Relaxed structures from a DFT study of cyclo[CCCHCCH(O)CH] adsorbed on Ir(100)

They can include metastable forms and reference structures, such as a clean host or a free molecule. Learned potentials proposed many of the starting structures, and made any amorphous part.

A slab (C6H3Ir80O), relaxed in rev-vdW-DF2 with the first 48 atoms held:
90
Lattice="10.9144 0 0 0 10.9144 0 0 0 25" pbc="T T F"
Ir 0 0 6
Ir 2.729 0 6
Ir 5.457 0 6
Ir 8.186 0 6
Ir 0 2.729 6
Ir 2.729 2.729 6
Ir 5.457 2.729 6
Ir 8.186 2.729 6
Ir 0 5.457 6
Ir 2.729 5.457 6
Ir 5.457 5.457 6
Ir 8.186 5.457 6
Ir 0 8.186 6
Ir 2.729 8.186 6
Ir 5.457 8.186 6
Ir 8.186 8.186 6
Ir 1.364 1.364 7.929
Ir 4.093 1.364 7.929
Ir 6.822 1.364 7.929
Ir 9.55 1.364 7.929
Ir 1.364 4.093 7.929
Ir 4.093 4.093 7.929
Ir 6.822 4.093 7.929
Ir 9.55 4.093 7.929
Ir 1.364 6.822 7.929
Ir 4.093 6.822 7.929
Ir 6.822 6.822 7.929
Ir 9.55 6.822 7.929
Ir 1.364 9.55 7.929
Ir 4.093 9.55 7.929
Ir 6.822 9.55 7.929
Ir 9.55 9.55 7.929
Ir 0 0 9.859
Ir 2.729 0 9.859
Ir 5.457 0 9.859
Ir 8.186 0 9.859
Ir 0 2.729 9.859
Ir 2.729 2.729 9.859
Ir 5.457 2.729 9.859
Ir 8.186 2.729 9.859
Ir 0 5.457 9.859
Ir 2.729 5.457 9.859
Ir 5.457 5.457 9.859
Ir 8.186 5.457 9.859
Ir 0 8.186 9.859
Ir 2.729 8.186 9.859
Ir 5.457 8.186 9.859
Ir 8.186 8.186 9.859
Ir 1.396 1.349 11.798
Ir 9.525 1.371 11.801
Ir 1.375 4.095 11.796
Ir 4.083 4.071 11.847
Ir 6.812 4.09 11.821
Ir 9.52 4.112 11.795
Ir 1.374 6.816 11.792
Ir 4.104 6.819 11.805
Ir 6.817 6.824 11.805
Ir 9.536 6.821 11.798
Ir 9.532 9.541 11.803
Ir 1.396 9.552 11.813
Ir 4.102 9.571 11.845
Ir 6.83 9.564 11.831
Ir 4.071 1.361 11.897
Ir 6.827 1.377 11.85
Ir 0.03 2.725 13.596
Ir 2.724 5.472 13.642
Ir 5.458 5.468 13.642
Ir 8.176 5.478 13.638
Ir 10.908 5.482 13.603
Ir 2.737 8.148 13.629
Ir 0.007 8.158 13.604
Ir 5.468 8.182 13.64
Ir 8.186 8.179 13.641
Ir 0.013 10.835 13.604
Ir 5.46 2.741 13.674
Ir 2.735 10.877 13.746
Ir 5.505 10.912 13.667
Ir 8.229 0.023 13.797
Ir 2.67 2.786 13.825
Ir 8.148 2.789 13.782
C 9.655 0.799 15.172
C 9.601 2.252 15.18
C 1.164 2.313 15.355
C 10.802 3.032 15.638
C 10.833 0.122 15.696
O 2.343 0.166 15.666
C 1.216 0.931 16.018
H 10.721 4.053 16.025
H 10.749 10.076 16.214
H 1.292 1.1 17.115

A slab (C6H3Ir80O), relaxed in rev-vdW-DF2 with the first 48 atoms held:
90
Lattice="10.9144 0 0 0 10.9144 0 0 0 25" pbc="T T F"
Ir 0 0 6
Ir 2.729 0 6
Ir 5.457 0 6
Ir 8.186 0 6
Ir 0 2.729 6
Ir 2.729 2.729 6
Ir 5.457 2.729 6
Ir 8.186 2.729 6
Ir 0 5.457 6
Ir 2.729 5.457 6
Ir 5.457 5.457 6
Ir 8.186 5.457 6
Ir 0 8.186 6
Ir 2.729 8.186 6
Ir 5.457 8.186 6
Ir 8.186 8.186 6
Ir 1.364 1.364 7.929
Ir 4.093 1.364 7.929
Ir 6.822 1.364 7.929
Ir 9.55 1.364 7.929
Ir 1.364 4.093 7.929
Ir 4.093 4.093 7.929
Ir 6.822 4.093 7.929
Ir 9.55 4.093 7.929
Ir 1.364 6.822 7.929
Ir 4.093 6.822 7.929
Ir 6.822 6.822 7.929
Ir 9.55 6.822 7.929
Ir 1.364 9.55 7.929
Ir 4.093 9.55 7.929
Ir 6.822 9.55 7.929
Ir 9.55 9.55 7.929
Ir 0 0 9.859
Ir 2.729 0 9.859
Ir 5.457 0 9.859
Ir 8.186 0 9.859
Ir 0 2.729 9.859
Ir 2.729 2.729 9.859
Ir 5.457 2.729 9.859
Ir 8.186 2.729 9.859
Ir 0 5.457 9.859
Ir 2.729 5.457 9.859
Ir 5.457 5.457 9.859
Ir 8.186 5.457 9.859
Ir 0 8.186 9.859
Ir 2.729 8.186 9.859
Ir 5.457 8.186 9.859
Ir 8.186 8.186 9.859
Ir 1.374 1.396 11.776
Ir 4.088 1.384 11.798
Ir 6.827 1.378 11.801
Ir 9.551 1.377 11.805
Ir 4.071 4.101 11.832
Ir 6.825 4.096 11.814
Ir 9.569 4.074 11.847
Ir 1.353 6.839 11.848
Ir 4.071 6.838 11.835
Ir 6.812 6.808 11.806
Ir 9.551 6.803 11.813
Ir 1.355 9.544 11.807
Ir 4.091 9.537 11.811
Ir 6.811 9.538 11.797
Ir 9.525 9.514 11.798
Ir 1.355 4.088 11.856
Ir 0.003 0.048 13.586
Ir 5.478 0.003 13.613
Ir 2.788 0.053 13.634
Ir 5.474 2.736 13.623
Ir 8.177 2.724 13.647
Ir 5.45 5.468 13.638
Ir 8.174 5.458 13.64
Ir 5.454 8.185 13.641
Ir 8.158 8.166 13.629
Ir 8.141 10.896 13.604
Ir 2.823 2.732 13.7
Ir 10.904 5.43 13.666
Ir 2.723 5.493 13.653
Ir 10.85 8.08 13.771
Ir 2.676 8.27 13.811
Ir 10.717 2.685 14.124
C 0.354 9.54 15.155
C 1.794 9.754 15.156
C 0.048 1.028 15.429
O 1.72 2.573 15.384
C 10.346 10.622 15.603
C 2.378 0.09 15.694
H 9.312 10.423 15.904
C 1.41 1.261 15.991
H 3.282 0.039 16.308
H 1.374 1.462 17.079
